{"compound": "amorphous InGaZnO4 of low density (5.24 g/cm³)", "system": "O atom (bonded to 2 Ga and 2 Zn; 3.66 Å from the defect) at an O vacancy holding two H (charge +2; as one H on metal and a hydroxyl; the missing O was bonded to 2 In and 2 Zn; nearest metals In at 2.0 Å, In at 2.2 Å, Zn at 2.2 Å, Zn at 2.3 Å and Ga at 3.4 Å)", "method": "DFT-r2SCAN", "remark": "not checked against measurements; a learned potential made the glass; without the cell's charged background, about 0.2 eV higher per unit of positive charge; with the core hole its sign may differ", "initial-state oxygen 1s core-electron binding energy minus its mean value in the film without defects [eV]": 0.90, "initial-state ΔBE(O 1s) vs. the same atom without the defect [eV]": 0.20}